Computed values

Within HSE06 ΔSCF on r2SCAN+rVV10 geometries, a C atom (in C8H20HfO4; bonded to 3 H and C; C-C 1.51 Å) of reacted Hf(OEt)4 (split into C6H15HfO3 (on O) and C2H5O (on Si)) on non-crystalline SiO2 carrying 4.1 OH per nm² of surface (θ = 0.34 nm⁻²) (remark: its lab check passed, but had no case like this; one small patch, and a learned potential made the glass; the surface is metastable, as it has a lower form; other products may be lower) is found to have a C 1s core-level binding energy (CLBE, from the surface's pre-adsorption vacuum level, aligned to one measured peak) of 290.78 eV.